Relaxed structures from a DFT study of Ni(Me-amd)2 adsorbed on Ni/Si-terminated NiSi(111) precovered with 5.2 Cl per nm²

They can include metastable forms and reference structures, such as a clean host or a free molecule. Learned potentials proposed many of the starting structures, and made any amorphous part.

A slab (C8Cl8H18N4Ni57Si64), relaxed in rev-vdW-DF2 with the first 68 atoms held:
159
Lattice="12.7812 0 0 -2.3901 12.0786 0 0 0 25" pbc="T T F"
Si 12.391 1.375 6
Si 5.402 4.395 6
Si 11.195 7.415 6
Si 4.207 10.434 6
Ni 7.761 0.351 6.214
Ni 0.773 3.371 6.214
Ni 6.566 6.391 6.214
Ni -0.422 9.41 6.214
Si 2.795 2.331 6.349
Si 8.588 5.351 6.349
Si 1.6 8.37 6.349
Si 7.393 11.39 6.349
Si 8.068 2.721 6.425
Si 1.08 5.741 6.425
Si 6.873 8.76 6.425
Si -0.115 11.78 6.425
Ni 10.09 1.681 6.56
Ni 3.102 4.701 6.56
Ni 8.895 7.721 6.56
Ni 1.907 10.74 6.56
Si 5.46 0.657 6.774
Si 11.253 3.677 6.774
Si 4.265 6.697 6.774
Si 10.058 9.716 6.774
Ni 4.741 2.824 7.511
Ni 10.534 5.844 7.511
Ni 3.546 8.863 7.511
Ni 9.339 11.883 7.511
Ni 1.213 1.257 7.78
Ni 7.007 4.277 7.78
Ni 0.018 7.296 7.78
Ni 5.811 10.316 7.78
Si 7.483 0.404 8.517
Si 0.494 3.424 8.517
Si 6.288 6.443 8.517
Si -0.701 9.463 8.517
Ni 8.646 2.4 8.731
Ni 1.658 5.42 8.731
Ni 7.451 8.439 8.731
Ni 0.463 11.459 8.731
Si 10.668 1.36 8.866
Si 3.16 1.75 8.942
Si 3.68 4.379 8.866
Si 8.953 4.77 8.942
Si 9.473 7.399 8.866
Si 1.965 7.789 8.942
Si 2.485 10.419 8.866
Si 7.758 10.809 8.942
Ni 5.182 0.71 9.077
Ni 10.975 3.73 9.077
Ni 3.987 6.749 9.077
Ni 9.78 9.769 9.077
Si 6.345 2.706 9.291
Si -0.643 5.725 9.291
Si 5.15 8.745 9.291
Si -1.838 11.765 9.291
Ni -0.167 1.853 10.028
Ni 5.627 4.873 10.028
Ni -1.362 7.892 10.028
Ni 4.432 10.912 10.028
Ni 9.087 0.286 10.296
Ni 2.099 3.305 10.296
Ni 7.892 6.325 10.296
Ni 0.903 9.345 10.296
Si 8.368 2.453 11.033
Si 1.38 5.472 11.033
Si 7.173 8.492 11.033
Si 0.185 11.512 11.033
Ni 2.56 7.495 11.238
Ni 8.358 10.492 11.175
Ni 3.732 1.464 11.332
Ni 9.545 4.476 11.254
Si 5.777 0.414 11.429
Si 11.547 3.394 11.412
Si 4.046 3.814 11.434
Si 4.569 6.431 11.405
Si 9.837 6.851 11.363
Si 10.375 9.445 11.423
Si 2.853 9.857 11.401
Si 11.03 0.789 11.451
Ni -2.13 11.78 11.534
Ni 6.082 2.738 11.58
Ni -0.9 5.784 11.588
Ni 4.894 8.795 11.57
Si 7.242 4.734 11.731
Si 6.074 10.783 11.747
Si 1.41 1.721 11.765
Si 0.264 7.771 11.768
Ni 0.652 3.951 12.667
Ni 6.426 6.926 12.724
Ni 7.641 0.977 12.784
Ni 2.976 5.359 12.836
Ni 8.741 8.367 12.814
Ni -0.549 9.946 12.778
Ni 1.73 11.327 12.837
Ni 9.955 2.314 12.869
Ni 10.232 6.451 13.511
Si 8.121 10.464 13.517
Ni 11.589 0.452 13.634
Ni 4.505 3.395 13.634
Si 9.2 4.345 13.61
Si 2.231 7.383 13.58
Ni 3.314 9.429 13.579
Si 3.289 1.365 13.672
Ni 1.012 1.76 13.936
Ni 6.825 4.503 13.861
Si -0.783 5.226 13.939
Ni -0.143 7.568 13.922
Ni 5.723 10.636 13.906
Si -1.521 11.645 13.853
Si 3.747 11.708 13.86
Si 5.196 8.347 13.969
Si 10.634 8.726 14.044
Si 4.847 5.674 14.135
Si 8.104 6.538 14.219
Si 9.388 0.517 14.251
Si 11.749 2.764 14.264
Si 2.325 3.666 14.255
Si 1.158 9.568 14.332
Si 6.218 2.178 14.419
Ni 4.656 0.44 15.234
H 7.001 4.446 15.91
Cl -0.357 6.228 15.874
Cl 5.941 9.287 15.858
Cl 10.367 9.317 16.08
N 1.082 9.663 16.128
N 6.702 2.395 16.173
Cl 4.666 6.101 16.229
Cl 2.082 4.097 16.29
Cl 8.122 6.801 16.296
H 2.128 7.837 16.301
Cl 9.393 0.504 16.361
Cl 11.536 2.99 16.385
N 0.791 11.95 16.445
C 7.319 3.643 16.597
H 8.422 3.6 16.589
N 5.89 0.327 16.742
C 0.583 10.727 16.849
C 1.524 8.507 16.927
H 3.339 10.346 16.915
H 3.166 1.894 16.965
H 1.572 1.129 17.05
C 6.578 1.395 17.079
C 2.648 0.972 17.244
H 0.685 7.926 17.33
H 6.961 3.96 17.587
C 3.574 11.201 17.555
H 2.16 8.838 17.762
H 4.588 11.035 17.945
C -0.143 10.446 18.14
H -0.45 9.4 18.213
H -1.045 11.07 18.203
H 2.793 0.811 18.325
H 8.151 2.045 18.411
H 2.862 11.222 18.401
C 7.157 1.585 18.453
H 7.228 0.641 19
H 6.496 2.257 19.026
H 0.491 10.692 19.009

A slab (C8Cl8H18N4Ni57Si64), relaxed in rev-vdW-DF2 with the first 68 atoms held:
159
Lattice="12.7812 0 0 -2.3901 12.0786 0 0 0 25" pbc="T T F"
Si 12.391 1.375 6
Si 5.402 4.395 6
Si 11.195 7.415 6
Si 4.207 10.434 6
Ni 7.761 0.351 6.214
Ni 0.773 3.371 6.214
Ni 6.566 6.391 6.214
Ni -0.422 9.41 6.214
Si 2.795 2.331 6.349
Si 8.588 5.351 6.349
Si 1.6 8.37 6.349
Si 7.393 11.39 6.349
Si 8.068 2.721 6.425
Si 1.08 5.741 6.425
Si 6.873 8.76 6.425
Si -0.115 11.78 6.425
Ni 10.09 1.681 6.56
Ni 3.102 4.701 6.56
Ni 8.895 7.721 6.56
Ni 1.907 10.74 6.56
Si 5.46 0.657 6.774
Si 11.253 3.677 6.774
Si 4.265 6.697 6.774
Si 10.058 9.716 6.774
Ni 4.741 2.824 7.511
Ni 10.534 5.844 7.511
Ni 3.546 8.863 7.511
Ni 9.339 11.883 7.511
Ni 1.213 1.257 7.78
Ni 7.007 4.277 7.78
Ni 0.018 7.296 7.78
Ni 5.811 10.316 7.78
Si 7.483 0.404 8.517
Si 0.494 3.424 8.517
Si 6.288 6.443 8.517
Si -0.701 9.463 8.517
Ni 8.646 2.4 8.731
Ni 1.658 5.42 8.731
Ni 7.451 8.439 8.731
Ni 0.463 11.459 8.731
Si 10.668 1.36 8.866
Si 3.16 1.75 8.942
Si 3.68 4.379 8.866
Si 8.953 4.77 8.942
Si 9.473 7.399 8.866
Si 1.965 7.789 8.942
Si 2.485 10.419 8.866
Si 7.758 10.809 8.942
Ni 5.182 0.71 9.077
Ni 10.975 3.73 9.077
Ni 3.987 6.749 9.077
Ni 9.78 9.769 9.077
Si 6.345 2.706 9.291
Si -0.643 5.725 9.291
Si 5.15 8.745 9.291
Si -1.838 11.765 9.291
Ni -0.167 1.853 10.028
Ni 5.627 4.873 10.028
Ni -1.362 7.892 10.028
Ni 4.432 10.912 10.028
Ni 9.087 0.286 10.296
Ni 2.099 3.305 10.296
Ni 7.892 6.325 10.296
Ni 0.903 9.345 10.296
Si 8.368 2.453 11.033
Si 1.38 5.472 11.033
Si 7.173 8.492 11.033
Si 0.185 11.512 11.033
Ni 2.56 7.495 11.238
Ni 8.358 10.492 11.176
Ni 3.732 1.464 11.332
Ni 9.545 4.476 11.254
Si 5.777 0.414 11.429
Si 11.548 3.394 11.412
Si 4.046 3.814 11.433
Si 4.569 6.431 11.405
Si 9.837 6.851 11.363
Si 10.375 9.445 11.423
Si 2.853 9.857 11.402
Si 11.03 0.789 11.451
Ni -2.13 11.78 11.534
Ni 6.082 2.738 11.579
Ni -0.9 5.784 11.588
Ni 4.894 8.794 11.569
Si 7.242 4.734 11.731
Si 6.074 10.783 11.748
Si 1.41 1.721 11.765
Si 0.264 7.771 11.768
Ni 0.652 3.951 12.667
Ni 6.425 6.926 12.726
Ni 7.64 0.978 12.785
Ni 2.976 5.359 12.835
Ni 8.742 8.367 12.814
Ni -0.549 9.946 12.779
Ni 1.73 11.326 12.838
Ni 9.955 2.314 12.868
Ni 10.233 6.45 13.511
Si 8.12 10.464 13.517
Ni 11.588 0.452 13.634
Ni 4.504 3.394 13.633
Si 9.2 4.346 13.61
Si 2.231 7.383 13.579
Ni 3.316 9.428 13.579
Si 3.289 1.364 13.671
Ni 1.012 1.76 13.936
Ni 6.826 4.501 13.862
Si -0.782 5.226 13.939
Ni -0.143 7.567 13.922
Ni 5.723 10.638 13.907
Si -1.521 11.645 13.853
Si 3.746 11.707 13.86
Si 5.201 8.35 13.969
Si 10.635 8.726 14.045
Si 4.848 5.671 14.133
Si 8.104 6.537 14.219
Si 9.388 0.519 14.252
Si 11.749 2.764 14.263
Si 2.325 3.666 14.255
Si 1.159 9.566 14.332
Si 6.216 2.177 14.421
Ni 4.655 0.438 15.234
H 7.001 4.445 15.911
Cl -0.357 6.228 15.874
Cl 5.941 9.288 15.861
Cl 10.367 9.317 16.08
N 1.085 9.66 16.129
N 6.697 2.394 16.177
Cl 4.666 6.103 16.226
Cl 2.083 4.098 16.291
Cl 8.122 6.8 16.297
H 2.132 7.835 16.3
Cl 9.391 0.508 16.362
Cl 11.536 2.99 16.384
N 0.787 11.946 16.444
C 7.316 3.641 16.6
H 8.419 3.596 16.594
N 5.886 0.326 16.745
C 0.583 10.723 16.849
C 1.529 8.505 16.927
H 3.339 10.344 16.918
H 1.566 1.125 17.042
H 3.161 1.89 16.963
C 6.572 1.394 17.083
C 2.641 0.968 17.24
H 0.691 7.923 17.331
H 6.957 3.96 17.589
C 3.57 11.2 17.558
H 2.166 8.836 17.761
H 4.585 11.037 17.95
C -0.14 10.441 18.142
H -0.445 9.394 18.215
H -1.043 11.063 18.207
H 2.783 0.807 18.322
H 8.144 2.042 18.417
H 2.857 11.219 18.402
C 7.148 1.586 18.458
H 7.214 0.643 19.007
H 6.488 2.261 19.027
H 0.496 10.687 19.009

A slab (C8Cl8H18N4Ni57Si64), relaxed in rev-vdW-DF2 with the first 68 atoms held:
159
Lattice="12.7812 0 0 -2.3901 12.0786 0 0 0 25" pbc="T T F"
Si 12.391 1.375 6
Si 5.402 4.395 6
Si 11.195 7.415 6
Si 4.207 10.434 6
Ni 7.761 0.351 6.214
Ni 0.773 3.371 6.214
Ni 6.566 6.391 6.214
Ni -0.422 9.41 6.214
Si 2.795 2.331 6.349
Si 8.588 5.351 6.349
Si 1.6 8.37 6.349
Si 7.393 11.39 6.349
Si 8.068 2.721 6.425
Si 1.08 5.741 6.425
Si 6.873 8.76 6.425
Si -0.115 11.78 6.425
Ni 10.09 1.681 6.56
Ni 3.102 4.701 6.56
Ni 8.895 7.721 6.56
Ni 1.907 10.74 6.56
Si 5.46 0.657 6.774
Si 11.253 3.677 6.774
Si 4.265 6.697 6.774
Si 10.058 9.716 6.774
Ni 4.741 2.824 7.511
Ni 10.534 5.844 7.511
Ni 3.546 8.863 7.511
Ni 9.339 11.883 7.511
Ni 1.213 1.257 7.78
Ni 7.007 4.277 7.78
Ni 0.018 7.296 7.78
Ni 5.811 10.316 7.78
Si 7.483 0.404 8.517
Si 0.494 3.424 8.517
Si 6.288 6.443 8.517
Si -0.701 9.463 8.517
Ni 8.646 2.4 8.731
Ni 1.658 5.42 8.731
Ni 7.451 8.439 8.731
Ni 0.463 11.459 8.731
Si 10.668 1.36 8.866
Si 3.16 1.75 8.942
Si 3.68 4.379 8.866
Si 8.953 4.77 8.942
Si 9.473 7.399 8.866
Si 1.965 7.789 8.942
Si 2.485 10.419 8.866
Si 7.758 10.809 8.942
Ni 5.182 0.71 9.077
Ni 10.975 3.73 9.077
Ni 3.987 6.749 9.077
Ni 9.78 9.769 9.077
Si 6.345 2.706 9.291
Si -0.643 5.725 9.291
Si 5.15 8.745 9.291
Si -1.838 11.765 9.291
Ni -0.167 1.853 10.028
Ni 5.627 4.873 10.028
Ni -1.362 7.892 10.028
Ni 4.432 10.912 10.028
Ni 9.087 0.286 10.296
Ni 2.099 3.305 10.296
Ni 7.892 6.325 10.296
Ni 0.903 9.345 10.296
Si 8.368 2.453 11.033
Si 1.38 5.472 11.033
Si 7.173 8.492 11.033
Si 0.185 11.512 11.033
Ni 8.359 10.502 11.187
Ni 9.548 4.465 11.27
Ni 2.56 7.5 11.261
Si 5.765 0.405 11.43
Si 11.025 0.802 11.42
Ni 3.719 1.46 11.364
Si 11.579 3.413 11.413
Si 4.053 3.802 11.414
Si 4.569 6.428 11.41
Si 9.845 6.827 11.392
Si 10.351 9.424 11.427
Si 2.856 9.85 11.395
Ni -0.913 5.751 11.544
Ni -2.138 11.766 11.512
Ni 6.083 2.724 11.577
Ni 4.892 8.787 11.56
Si 7.239 4.729 11.733
Si 0.262 7.729 11.732
Si 1.39 1.731 11.798
Si 6.077 10.778 11.752
Ni 0.709 3.906 12.61
Ni 6.425 6.923 12.732
Ni -0.542 9.875 12.725
Ni 7.633 0.965 12.787
Ni 2.992 5.332 12.805
Ni 8.743 8.337 12.819
Ni 1.709 11.286 12.838
Ni 9.972 2.328 12.868
Si 8.097 10.425 13.528
Ni 11.576 0.387 13.554
Ni 4.511 3.372 13.617
Si 9.187 4.346 13.628
Ni 10.249 6.418 13.573
Si 2.152 7.284 13.629
Ni 3.283 9.354 13.565
Si 3.31 1.342 13.717
Si -1.494 11.604 13.775
Si 3.735 11.653 13.835
Ni 6.835 4.456 13.863
Ni -0.182 7.427 13.87
Ni 5.73 10.652 13.918
Ni 1.027 1.749 14.006
Si 11.833 3.001 14.02
Si 5.229 8.376 13.966
Si 10.656 8.662 14.043
Si 4.867 5.64 14.098
Si 9.4 0.54 14.24
Si 8.102 6.529 14.232
Si 2.343 3.677 14.25
Si 1.121 9.477 14.3
Si 6.159 2.106 14.44
Si -0.937 5.347 14.639
Ni 4.649 0.319 15.236
H 6.931 4.362 15.929
Cl 5.942 9.348 15.878
Cl -0.313 2.043 15.969
Cl 10.372 9.304 16.058
N 0.943 9.554 16.091
N 6.631 2.308 16.196
Cl 4.681 6.141 16.173
Cl 9.438 0.687 16.348
Cl 2.072 4.26 16.25
Cl 8.059 6.782 16.305
H 1.877 7.671 16.294
N 0.777 11.858 16.433
C 7.23 3.563 16.631
H 8.333 3.526 16.656
N 5.87 0.21 16.75
H 3.046 1.836 16.832
Cl 11.587 5.384 16.756
C 1.142 8.289 16.828
C 0.523 10.635 16.828
H 0.214 7.706 16.929
H 3.157 10.248 17.02
C 6.53 1.292 17.093
C 2.756 0.887 17.296
H 1.666 0.917 17.449
H 6.841 3.883 17.609
C 3.5 11.108 17.605
H 1.561 8.493 17.825
H 4.519 10.876 17.948
C -0.178 10.392 18.139
H -0.531 9.363 18.237
H -1.047 11.059 18.222
H 3.246 0.824 18.285
H 8.045 2.036 18.445
C 7.104 1.477 18.47
H 2.844 11.223 18.487
H 7.282 0.517 18.964
H 0.491 10.625 18.984
H 6.386 2.045 19.085

A slab (C8Cl8H18N4Ni57Si64), relaxed in rev-vdW-DF2 with the first 68 atoms held:
159
Lattice="12.7812 0 0 -2.3901 12.0786 0 0 0 25" pbc="T T F"
Si 12.391 1.375 6
Si 5.402 4.395 6
Si 11.195 7.415 6
Si 4.207 10.434 6
Ni 7.761 0.351 6.214
Ni 0.773 3.371 6.214
Ni 6.566 6.391 6.214
Ni -0.422 9.41 6.214
Si 2.795 2.331 6.349
Si 8.588 5.351 6.349
Si 1.6 8.37 6.349
Si 7.393 11.39 6.349
Si 8.068 2.721 6.425
Si 1.08 5.741 6.425
Si 6.873 8.76 6.425
Si -0.115 11.78 6.425
Ni 10.09 1.681 6.56
Ni 3.102 4.701 6.56
Ni 8.895 7.721 6.56
Ni 1.907 10.74 6.56
Si 5.46 0.657 6.774
Si 11.253 3.677 6.774
Si 4.265 6.697 6.774
Si 10.058 9.716 6.774
Ni 4.741 2.824 7.511
Ni 10.534 5.844 7.511
Ni 3.546 8.863 7.511
Ni 9.339 11.883 7.511
Ni 1.213 1.257 7.78
Ni 7.007 4.277 7.78
Ni 0.018 7.296 7.78
Ni 5.811 10.316 7.78
Si 7.483 0.404 8.517
Si 0.494 3.424 8.517
Si 6.288 6.443 8.517
Si -0.701 9.463 8.517
Ni 8.646 2.4 8.731
Ni 1.658 5.42 8.731
Ni 7.451 8.439 8.731
Ni 0.463 11.459 8.731
Si 10.668 1.36 8.866
Si 3.16 1.75 8.942
Si 3.68 4.379 8.866
Si 8.953 4.77 8.942
Si 9.473 7.399 8.866
Si 1.965 7.789 8.942
Si 2.485 10.419 8.866
Si 7.758 10.809 8.942
Ni 5.182 0.71 9.077
Ni 10.975 3.73 9.077
Ni 3.987 6.749 9.077
Ni 9.78 9.769 9.077
Si 6.345 2.706 9.291
Si -0.643 5.725 9.291
Si 5.15 8.745 9.291
Si -1.838 11.765 9.291
Ni -0.167 1.853 10.028
Ni 5.627 4.873 10.028
Ni -1.362 7.892 10.028
Ni 4.432 10.912 10.028
Ni 9.087 0.286 10.296
Ni 2.099 3.305 10.296
Ni 7.892 6.325 10.296
Ni 0.903 9.345 10.296
Si 8.368 2.453 11.033
Si 1.38 5.472 11.033
Si 7.173 8.492 11.033
Si 0.185 11.512 11.033
Ni 9.549 4.453 11.194
Ni 8.348 10.505 11.201
Ni 3.714 1.462 11.306
Ni 2.552 7.5 11.27
Si 5.761 0.407 11.411
Si 11.022 0.806 11.408
Si 11.565 3.392 11.426
Si 4.027 3.838 11.409
Si 4.577 6.439 11.43
Si 9.828 6.835 11.445
Si 10.351 9.424 11.426
Si 2.844 9.875 11.408
Ni -0.943 5.749 11.534
Ni -2.141 11.775 11.504
Ni 6.082 2.76 11.577
Ni 4.885 8.793 11.562
Si 0.253 7.757 11.748
Si 7.254 4.748 11.757
Si 6.052 10.784 11.751
Si 1.399 1.735 11.911
Ni 0.698 3.907 12.601
Ni 7.635 0.914 12.746
Ni -0.552 9.987 12.697
Ni 6.445 6.958 12.778
Ni 9.938 2.337 12.856
Ni 2.992 5.351 12.892
Ni 8.751 8.373 12.857
Ni 1.777 11.412 12.865
Si 9.311 4.446 13.522
Si 8.045 10.434 13.539
Ni 11.536 0.398 13.56
Ni 4.518 3.415 13.57
Ni 10.384 6.508 13.639
Si 2.189 7.388 13.633
Ni 3.32 9.455 13.573
Si 3.388 1.373 13.651
Si -0.341 5.63 13.789
Si -1.576 11.652 13.754
Ni 6.914 4.62 13.913
Ni -0.142 7.806 13.914
Ni 5.663 10.685 13.898
Si 6.388 2.327 13.971
Si 5.24 8.427 13.988
Si 4.884 5.706 14.115
Si 10.604 8.804 14.135
Si 11.702 2.654 14.19
Si 1.177 9.657 14.247
Si 3.635 11.77 14.163
Si 9.365 0.521 14.252
Ni 1.081 1.759 14.263
Si 8.186 6.592 14.278
Si 2.505 3.66 14.571
Ni 0.363 4.114 15.13
Cl 7.194 3.259 15.852
Cl 5.925 9.348 15.887
N 11.603 2.866 16.056
H 10.254 4.469 16.084
N 0.697 1.523 16.214
Cl 4.674 6.246 16.185
Cl 10.27 9.422 16.155
H 4.339 2.215 16.281
Cl 0.953 9.76 16.338
Cl 3.429 12.043 16.273
Cl 9.302 0.587 16.36
N 2.885 3.72 16.375
Cl 8.152 6.728 16.369
H 2.513 0.506 16.453
N 1.028 5.022 16.686
C -0.372 2.016 16.79
C 10.589 3.667 16.755
H -0.617 6.311 16.833
C 1.561 0.627 16.981
C 4.005 2.995 16.972
H 9.713 3.067 17.036
H -1.282 11.705 17.077
H 4.865 3.652 17.166
C 2.172 4.579 17.154
C 0.303 6.079 17.384
H 0.894 7.008 17.441
H 11.021 4.144 17.647
H 3.698 2.502 17.907
H 1.77 1.022 17.988
C 12.055 1.689 18.211
H 12.186 0.613 18.389
H 11.021 1.953 18.445
H 0.025 5.78 18.411
C 2.675 4.999 18.506
H 2.572 6.088 18.615
H 3.724 4.736 18.663
H -0.06 2.225 18.909
H 2.071 4.532 19.301

A slab (Cl8Ni56Si64), relaxed in rev-vdW-DF2 with the first 68 atoms held:
128
Lattice="12.7812 0 0 -2.3901 12.0786 0 0 0 25" pbc="T T F"
Si 12.391 1.375 6
Si 5.402 4.395 6
Si 11.195 7.415 6
Si 4.207 10.434 6
Ni 7.761 0.351 6.214
Ni 0.773 3.371 6.214
Ni 6.566 6.391 6.214
Ni -0.422 9.41 6.214
Si 2.795 2.331 6.349
Si 8.588 5.351 6.349
Si 1.6 8.37 6.349
Si 7.393 11.39 6.349
Si 8.068 2.721 6.425
Si 1.08 5.741 6.425
Si 6.873 8.76 6.425
Si -0.115 11.78 6.425
Ni 10.09 1.681 6.56
Ni 3.102 4.701 6.56
Ni 8.895 7.721 6.56
Ni 1.907 10.74 6.56
Si 5.46 0.657 6.774
Si 11.253 3.677 6.774
Si 4.265 6.697 6.774
Si 10.058 9.716 6.774
Ni 4.741 2.824 7.511
Ni 10.534 5.844 7.511
Ni 3.546 8.863 7.511
Ni 9.339 11.883 7.511
Ni 1.213 1.257 7.78
Ni 7.007 4.277 7.78
Ni 0.018 7.296 7.78
Ni 5.811 10.316 7.78
Si 7.483 0.404 8.517
Si 0.494 3.424 8.517
Si 6.288 6.443 8.517
Si -0.701 9.463 8.517
Ni 8.646 2.4 8.731
Ni 1.658 5.42 8.731
Ni 7.451 8.439 8.731
Ni 0.463 11.459 8.731
Si 10.668 1.36 8.866
Si 3.16 1.75 8.942
Si 3.68 4.379 8.866
Si 8.953 4.77 8.942
Si 9.473 7.399 8.866
Si 1.965 7.789 8.942
Si 2.485 10.419 8.866
Si 7.758 10.809 8.942
Ni 5.182 0.71 9.077
Ni 10.975 3.73 9.077
Ni 3.987 6.749 9.077
Ni 9.78 9.769 9.077
Si 6.345 2.706 9.291
Si -0.643 5.725 9.291
Si 5.15 8.745 9.291
Si -1.838 11.765 9.291
Ni -0.167 1.853 10.028
Ni 5.627 4.873 10.028
Ni -1.362 7.892 10.028
Ni 4.432 10.912 10.028
Ni 9.087 0.286 10.296
Ni 2.099 3.305 10.296
Ni 7.892 6.325 10.296
Ni 0.903 9.345 10.296
Si 8.368 2.453 11.033
Si 1.38 5.472 11.033
Si 7.173 8.492 11.033
Si 0.185 11.512 11.033
Ni 9.53 4.461 11.204
Ni 8.345 10.497 11.187
Ni 3.739 1.444 11.267
Ni 2.552 7.503 11.269
Si 5.77 0.395 11.419
Si 11.536 3.384 11.411
Si 4.042 3.814 11.404
Si 4.58 6.442 11.406
Si 9.823 6.838 11.443
Si 10.35 9.435 11.428
Si 2.852 9.868 11.397
Si 11.029 0.779 11.476
Ni -2.129 11.785 11.541
Ni 6.09 2.75 11.577
Ni -0.935 5.759 11.561
Ni 4.899 8.801 11.588
Si 1.428 1.726 11.802
Si 7.233 4.758 11.769
Si 0.25 7.753 11.757
Si 6.06 10.796 11.768
Ni 0.696 3.92 12.538
Ni -0.565 9.95 12.731
Ni 7.615 0.923 12.787
Ni 9.932 2.346 12.844
Ni 2.974 5.349 12.831
Ni 6.417 6.966 12.774
Ni 1.77 11.38 12.844
Ni 8.747 8.393 12.852
Si 8.111 10.507 13.537
Ni 4.496 3.421 13.578
Si 9.242 4.431 13.556
Ni 10.324 6.485 13.632
Si 2.202 7.367 13.639
Ni 3.284 9.456 13.568
Ni 11.59 0.508 13.683
Si 3.413 1.333 13.65
Ni 6.848 4.648 13.92
Ni -0.136 7.601 13.924
Ni 5.683 10.678 13.917
Si -1.524 11.652 13.851
Ni 1.081 1.766 14.02
Si 6.378 2.351 14.011
Si 11.869 2.875 14.022
Si -0.562 5.348 13.952
Si 5.148 8.37 14.011
Si 10.639 8.747 14.119
Si 2.341 3.605 14.214
Si 4.806 5.727 14.168
Si 3.629 11.745 14.159
Si 9.363 0.565 14.279
Si 8.141 6.615 14.284
Si 1.13 9.592 14.256
Cl 7.049 3.28 15.888
Cl 5.87 9.325 15.864
Cl 10.311 9.424 16.091
Cl 5.797 0.007 16.231
Cl 4.442 5.934 16.246
Cl 9.394 0.815 16.344
Cl 0.912 9.787 16.309
Cl 8.064 6.771 16.352
